DFT results

SiH2 (Cmcm) / DFT-HSE06 / calculated bandgap energy 3.92 eV
CsSbSe2 (R-3m) / r2SCAN+rVV10 / density 5.32 g cm⁻³ / energy relative to the most stable decomposition products 68 meV per atom / E_coh per atom 3.02 eV/atom [experiment: CsSbSe2 (P21/c): density = 4.92 g/cm³ (direct density measurement)]
Sc₂O₂Se (P6₃/mmc, no. 194) / DFT-r2SCAN / high-frequency relative permittivity 6.43 / frequency of the lowest-lying optic mode at the zone centre 99 cm⁻¹ / ω_max(Γ) with LO–TO splitting 629 cm⁻¹
Lu₂(NO₂)Cl₅ (Cm, no. 8) / DFT-HSE06 / calculated bandgap energy 4.34 eV